Computed values

We ran DFT (PBEsol) on a 3-atom Cu cluster on Ru(0001), with a full layer of H in fcc hollows (unreacted with the surface) (remark: the same calculation in r2SCAN+rVV10 missed its lab check) and found that its energy of the heaped or upright form less the flat-lying form is 0.94 eV.

We ran r2SCAN+rVV10//rev-vdW-DF2 on MoO2Cl2 (space group Cc) (remark: not checked against measurements; has imaginary modes) and found that its harmonic free energy of formation at 200 °C (from solid Mo and O2 gas at 1 bar and Cl2 gas at 1 bar) is -1.329 eV/atom, its harmonic free energy of formation at 300 °C (from solid Mo and O2 gas at 1 bar and Cl2 gas at 1 bar) is -1.265 eV/atom and its harmonic free energy of formation at 400 °C (from solid Mo and O2 gas at 1 bar and Cl2 gas at 1 bar) is -1.202 eV/atom.

We ran HISS on the Si_{Zr} defect in baddeleyite (zirconium dioxide) (M_tot = 0 μ_B at q = 0, M_tot = 1 μ_B at q = -1, metastable state at q = 0) (remark: such values missed their lab check) and found that its relaxation energy (charge 0, from the geometry of charge -1) is 2.11 eV, its Huang Rhys factor (charge 0, from the geometry of charge -1) is 43, its effective phonon energy (charge 0, along the 0/-1 configuration coordinate) is 46 meV and its effective phonon energy (charge -1, along the 0/-1 configuration coordinate) is 27 meV.

We ran r2SCAN + SOC on Pd2As (space group P-62m) (r2SCAN structure) and found that its product ρλ of resistivity and mean free path (constant mean free path, along a) is 14.3 ×10⁻¹⁶ Ω m², its product ρλ of resistivity and mean free path (constant mean free path, along c) is 16.6 ×10⁻¹⁶ Ω m² and its product ρλ of resistivity and mean free path (constant mean free path, from the conductivity's mean over directions) is 15.0 ×10⁻¹⁶ Ω m².

When an O atom (neighbours Ga at 1.87 Å (which has 5 O), In at 2.09 Å (6 O), In at 2.19 Å (4 O), In at 2.40 Å (6 O); 3.58 Å from the defect) at an O vacancy (charge +1; the missing O was bonded to 2 In and 1 Ga; nearest metals In at 2.0 Å, Ga at 3.1 Å, In at 3.1 Å, Ga at 3.2 Å and Ga at 3.2 Å) in amorphous ternary oxide containing indium and gallium in a mole ratio of 1 to 1 is calculated with DFT (r2SCAN) (remark: a learned potential made the glass; this form is never the stable one in HSE06), the net s spin on the atom (in its PAW sphere) is 0.008 electrons and the net p spin on the atom (in its PAW sphere) is 0.060 electrons.

When polar orthorhombic (Pca21) ZrO2 with Sr on 3.12% of the cation sites and compensating vacancies on 1.56% of the O sites (uniform switching through the tetragonal structure, (001) film, ε_biax = +1%, one quasirandom Zr31SrO63 cell) is calculated with r2SCAN+rVV10 (remark: the tetragonal structure is distorted), the volume per cation site (at the transition state) is 34.74 Å³ and the computed band gap (at the transition state) is 4.25 eV.

We ran RPBE//rev-vdW-DF2 on the dissociation of adsorbed CH3O into adsorbed HCHO and H on Mo(321) and found that its activation barrier from the adsorbed reactant is 0.79 eV.

When a C3≡Si• dangling bond near the SiO2/4H-SiC(11-20) interface (0.8 Å into the 4H-SiC from interface 1, total charge 0, reaction: Si• + H2 → Si-H + H) is calculated with DFT (r2SCAN) (remark: one path at one site in one model; the end is hardly a minimum; only H's modes are counted; the same calculation in HSE06 missed its lab check), the zero-point correction to the forward barrier (with hydrogen) is -0.118 eV, the zero-point correction to the forward barrier (with deuterium) is -0.083 eV, the zero-point correction to the reverse barrier (with hydrogen) is -0.039 eV, the zero-point correction to the reverse barrier (with deuterium) is -0.028 eV, the zero-point correction to the reaction energy (with hydrogen) is -0.079 eV and the zero-point correction to the reaction energy (with deuterium) is -0.056 eV.

We ran PBE0-D3(BJ)//ωB97X-D3(BJ) on the gas-phase dissociative ionization e⁻ + SiH3(OiPr) → SiH3⁺ + OiPr + 2 e⁻ (remark: not checked against measurements) and found that its thermochemical threshold energy at 0 K is 12.70 eV.

When B31 nickel monosilicide is calculated with RPBE//rev-vdW-DF2, the harmonic enthalpy of formation at 298 K is -0.469 eV/atom.

We ran PW6B95-D3(BJ)//ωB97X-D3(BJ) on the protolytic cleavage of a ligand from TiCl4 by (CH3)2NNH2 yielding Ti(CH3N(CH3)NH)Cl3 and HCl in the gas phase (remark: the same calculation in ωB97M-V missed its lab check on activation energies) and found that its activation enthalpy at 298 K (from separated reactants, singlet path) is 9.9 kJ/mol.

When regular bond between two silicon atoms near the Si(001)/Si4O5N2 interface (1.0 Å into the Si from interface 1, total charge 0, reaction: Si-Si + HF → Si-F + H-Si) is calculated with DFT (r2SCAN) (remark: one path at one site in one model; not checked against measurements), the energy of the initial state relative to the neutral site alone and HF in the gas is -0.25 eV, the energy of the transition state relative to the neutral site alone and HF in the gas is 1.07 eV and the energy of the final state relative to the neutral site alone and HF in the gas is -0.81 eV.